near-interfacial V_O in a stack of nitrided SiO2 on the polar basal planes of 4H-SiC, 0.6 Å into the amorphous SiO2 from interface 2, the C face, (000-1), of 4H-SiC against nitrided SiO2, at a site bonded to 1 C + 1 Si by TASK (remark: one site in one model; one charge is only metastable; the same calculation in HSE06 missed its lab check) => transition level above valence band of 4H-SiC (0/-1) 5.07 eV, transition level above valence band of 4H-SiC (0/-2) 4.34 eV, transition level above valence band of 4H-SiC (-1/-2) 3.62 eV